Simulation summary

formula, space group, functional, calculated widest gap near the Fermi level [eV], calculated gap between filled and empty levels [eV], experiment
GeBiSbTe₄, R3m, DFT (PBE), 0.322, 0.322, "GeBiSbTe4 (trigonal, R-3m): band gap 0.2 eV"
LiCa₄GaAs₄, Cm, DFT (PBE), 0.248, 0.248, -